## product complex of the gas-phase abstraction Co(acac)2 + NH2 → Co(CH3C(O)CHC(CH2)O)(acac) + NH3, quintet; acac: acetylacetonate
ωB97M-V//ωB97X-D3(BJ) results
remark: not checked against measurements
enthalpy at 298 K relative to the separated reactants: -91.3 kJ/mol

## post-reaction complex for the gas-phase ligand metathesis RuOF4 + Al(C2H5)3 → RuO(C2H5)F3 + Al(C2H5)2F, singlet
PW6B95-D3(BJ)//ωB97X-D3(BJ) results
remark: not checked against measurements
enthalpy at 298 K relative to the separated reactants: -364.5 kJ/mol

## intermediate of the gas-phase ligand exchange Ir(CH2CHCHCH2)Cp + AlCl3 → Ir(CH2CHCHCH2)Cl + AlCpCl2, singlet, with both the old and the new bonds
PW6B95-D3(BJ)//ωB97X-D3(BJ) results
remark: not checked against measurements
enthalpy at 298 K relative to the separated reactants: -2.9 kJ/mol

## reactant-side complex in the gas-phase protolytic ligand exchange AlH(CH3)2 + HN(CH3)2 → Al(N(CH3)2)(CH3)2 + H2, singlet
PBE0-D3(BJ)//ωB97X-D3(BJ) results
remark: not checked against measurements
enthalpy at 298 K relative to the separated reactants: -121.3 kJ/mol

## reactant-side complex in the gas-phase protolytic ligand exchange NbI5 + CH3CH(CH3)OH → Nb(CH3CH(CH3)O)I4 + HI, singlet
PW6B95-D3(BJ)//ωB97X-D3(BJ) results
remark: not checked against measurements
enthalpy at 298 K relative to the separated reactants: -77.0 kJ/mol

## reactant adduct in the vapor-phase ligand-exchange step InF3 + SiH2Cl2 → InHF2 + SiHCl2F, singlet
ωB97M-V//ωB97X-D3(BJ) results
remark: not checked against measurements
enthalpy at 298 K relative to the separated reactants: -60.7 kJ/mol

## the reactant complex of the gas-phase reaction MoH2Cp2 + HOSiH2OSiH2OH → MoH(OSiH2OSiH2OH)Cp2 + H2, singlet; path: direct proton transfer from the second OH; second reactant: a molecular model of a pair of neighbouring silanols; surface modeled: silica
ωB97M-V//ωB97X-D3(BJ) results
remark: not checked against measurements
enthalpy at 298 K relative to the separated reactants: -58.8 kJ/mol

## post-reaction complex for the gas-phase ligand metathesis Sn(C2H5)Cl3 + Zn(C2H5)2 → Sn(C2H5)2Cl2 + Zn(C2H5)Cl, singlet
ωB97M-V//ωB97X-D3(BJ) results
remark: not checked against measurements
enthalpy at 298 K relative to the separated reactants: -132.7 kJ/mol